crystal  case  functional  remark  result
aqueous cleavage of the Si-Ge bond of Si(OSiH3)3-GeH3 (a cluster model of SiGe under its native oxide) by water  model with 3 extra explicit waters, reacting associatively in pure water  r2SCAN-D4/SMD//B3LYP-D4  this method missed its lab check; in ωB97M-V/SMD it lies below a neighboring minimum, so is no barrier from that side  Gibbs energy of the third transition state relative to the separated reactants (H transfer, 25 °C) 30.7 kJ/mol
cleavage of the Si–O bond by HF in water for the Si(OSiH₃)(OH)₂-OSiH₃ cluster model of SiO₂  1 further explicit water, etchant at 1 mol/L, associative path  PBE0-D3(BJ)/SMD//B3LYP-D4  this method missed its lab check; in ωB97M-V/SMD it lies below a neighboring minimum, so is no barrier from that side  Gibbs energy of the third transition state relative to the separated reactants (Si-O breaks, 25 °C) 42.6 kJ/mol
the aqueous cleavage of the Si-N bond of Si(NH2)-NH at a corner of the cage Si4(NH)6, whose other corners bear H (a cluster model of silicon nitride) by F⁻  3 further explicit waters, etchant at 1 mol/L, associative path  r2SCAN-D4/SMD//B3LYP-D4  this method missed its lab check; in ωB97M-V/SMD it lies below a neighboring minimum, so is no barrier from that side  Gibbs energy of the third transition state relative to the separated reactants (Si-N breaks, 25 °C) 29.8 kJ/mol
oxidation of the Ge–Si linkage in the SiGe model compound Ge(OH)₃–SiH₃ with AcOOH in H2O  reactants plus 3 explicit H2O, etchant conc. 1 M, multistep oxidative route  PBE0-D3(BJ)/SMD//B3LYP-D4  this method missed its lab check; in ωB97M-V/SMD it lies below a neighboring minimum, so is no barrier from that side  Gibbs energy of the third transition state relative to the separated reactants (Ge-Si breaks, 25 °C) 69.8 kJ/mol
aqueous Y(OH)₂(H₂O)-OY(OH)₂(H₂O) + HF + H₃O⁺ reaction (Y–O cleavage, Y₂O₃ cluster model)  pathway with the new ligand coordinating to the metal first, 3 additional explicit waters, preformed etchant complex at 1 mol/L  r2SCAN-D4/SMD//B3LYP-D4  this method missed its lab check; in ωB97M-V/SMD it lies below a neighboring minimum, so is no barrier from that side; includes the metal's uptake of water; the metal may hold too few waters; forms with a further bridge, which can be much lower, were left out  Gibbs energy of the third transition state relative to the separated reactants (Y-O breaks, 25 °C) -150.3 kJ/mol
aqueous cleavage of the Si-O bond of SiF-O at a corner of the cage Si4O6, whose other corners bear H (a cluster model of SiO2) by H3PO4  with 3 extra explicit water molecules and 1 M etchant, via an associative route  ωB97M-V/SMD//B3LYP-D4  this method missed its lab check; in ωB97M-V/SMD it lies below a neighboring minimum, so is no barrier from that side  Gibbs energy of the third transition state relative to the separated reactants (H transfer, 25 °C) 19.5 kJ/mol
the aqueous cleavage of the Si-N bond of SiF2-NH in the ring SiF2NH(SiH2NH)2 (a cluster model of silicon nitride) by OH⁻  3 further explicit waters, etchant at 1 mol/L, associative path  ωB97M-V/C-PCM//B3LYP-D4  this method missed its lab check; in ωB97M-V/SMD it lies below a neighboring minimum, so is no barrier from that side  Gibbs energy of the third transition state relative to the separated reactants (Si-N breaks and H transfer, 25 °C) 3.2 kJ/mol
Si–Si bond scission by aqueous OH⁻ in SiH(GeH₃)(SiH₃)-SiH₃ (SiGe cluster model)  with 3 extra explicit water molecules and 1 M etchant, via an associative route  LC-ωPBE-D3(BJ)/SMD//B3LYP-D4  this method missed its lab check; in ωB97M-V/SMD it lies below a neighboring minimum, so is no barrier from that side  Gibbs energy of the third transition state relative to the separated reactants (H transfer, 25 °C) 62.1 kJ/mol
Si(GeH₃)F₂–GeH₃ + H2O (aqueous Si–Ge cleavage, SiGe cluster model)  model with 3 extra explicit waters, reacting associatively in pure water  LC-ωPBE-D3(BJ)/SMD//B3LYP-D4  this method missed its lab check; in ωB97M-V/SMD it lies below a neighboring minimum, so is no barrier from that side  Gibbs energy of the third transition state relative to the separated reactants (2 H transfers, 25 °C) 52.9 kJ/mol
Si–O bond scission by HF(aq) in the SiF₃-OB(OH)₂ cluster model of borosilicate glass  with 3 extra explicit water molecules and 1 M etchant, via an associative route  r2SCAN-D4/SMD//B3LYP-D4  this method missed its lab check; in ωB97M-V/SMD it lies below a neighboring minimum, so is no barrier from that side  Gibbs energy of the third transition state relative to the separated reactants (H transfer, 25 °C) -6.8 kJ/mol
aqueous cleavage of the Si-Ge bond of Si(OSiH3)3-GeH3 (a cluster model of SiGe under its native oxide) by HF  with 3 extra explicit water molecules and 1 M etchant, via an associative route  LC-ωPBE-D3(BJ)/SMD//B3LYP-D4  this method missed its lab check; in ωB97M-V/SMD it lies below a neighboring minimum, so is no barrier from that side  Gibbs energy of the third transition state relative to the separated reactants (H transfer, 25 °C) 46.7 kJ/mol
cleavage of the Ga–P bond by HF in water for the Ga(OH)₂(H₂O)-PH₂ cluster model of GaP  1 M etchant, 6 more waters treated explicitly, bond from the metal to the incoming group forms first  PBE0-D3(BJ)/SMD//B3LYP-D4  this method missed its lab check; in ωB97M-V/SMD it lies below a neighboring minimum, so is no barrier from that side; includes the metal's uptake of water; the metal may hold too few waters  Gibbs energy of the third transition state relative to the separated reactants (Ga-P breaks, 25 °C) -9.8 kJ/mol